Crystal; Symmetry; Theory; Result
KRhP; P4/nmm; r²SCAN+rVV10; "reflectance dip wavelength 630 nm; reflectance R(λ_dip) 21 %"
RbKMg2P2; P4mm; r²SCAN + SOC; "SOC-induced valence-band spin splitting 0.00 meV; conduction-electron spin splitting 0.00 meV"
Mg2ZrCu; I4/mmm; DFT (r2SCAN); bulk modulus K 72 GPa
Ta3Fe; Pm-3n; DFT (r2SCAN); "volume-normalized absorption cross section of a small nanosphere in water (400–700 nm) 11 μm²/μm³; volume-normalized absorption cross section of a small nanosphere in water (700–1350 nm) 2.6 μm²/μm³"
MnFe14Co; Cmmm; DFT (r2SCAN); "elastic tensor component C44 42.9 GPa; elastic tensor component C55 114 GPa; elastic tensor component C66 118 GPa"
Y2CoSi2; C2/m; DFT (r2SCAN); "shear modulus of elasticity 69.5 GPa; Young's modulus of elasticity 169 GPa; Poisson's ratio σ 0.22; theoretical density 5.15 g/cm3; bulk modulus (K) 98.5 GPa; elastic anisotropy (universal index) 0.19"
BaIrBi3; Pmn2_1; r²SCAN+rVV10; "Ba 5d partial density of states at the Fermi level per eV per Ba atom 0.31; Ir 5d partial density of states at the Fermi level per eV per Ir atom 0.69; Bi 6s partial density of states at the Fermi level per eV per Bi atom 0.064; Bi 6p partial density of states at the Fermi level per eV per Bi atom 0.50"
CsPbNbS4; P2_1/m; r²SCAN+rVV10; "dNN(Nb–S) 2.27 angstrom; dNN(Pb–S) 2.92 angstrom; dNN(Cs–S) 3.46 angstrom"
Rb2Pt(IO3)6; R-3; DFT (r2SCAN); "DOS effective mass md* of the conduction band 21 m0; Nc at 300 K 2.5e+21 per cm³; energy offset of the second conduction band from the first 0.00 eV; hole eff. mass 7.1 m0; valence-band density-of-states effective mass 14 m0; effective density of states for holes at T = 300 K 1.3e+21 per cm³"
Cs4ThSe4; C2/m; r²SCAN+rVV10; formation enthalpy -1.60 eV atom⁻¹
WMo4Si3; I4/mcm; DFT (r2SCAN); "electric field gradient (EFG) Vzz at tungsten nuclei -6.22 ×10²¹ V/m²; ηQ(W) 0.00; electric field gradient (EFG) Vzz at molybdenum nuclei 5.62 ×10²¹ V/m²; ηQ(Mo) 0.58; absolute value of the nuclear quadrupole coupling constant of molybdenum 2.99 MHz; position of the highest-frequency peak in the molybdenum NQR spectrum 0.848 MHz"
K2NaBiO4; I-4; r²SCAN + SOC; "SOC-induced valence-band spin splitting 0.00 meV; conduction-electron spin splitting 0.00 meV"